Formula  Symmetry  System  Theory  K magnetic moment [Bohr magnetons]  Defect relaxation volume [Å^3]  Shortest potassium-copper distance [Å]  Shortest potassium-aluminum distance [Å]
CuAl2  I4/mcm, tetragonal  K-on-Cu substitution  r²SCAN  0  32.6  2.61  2.72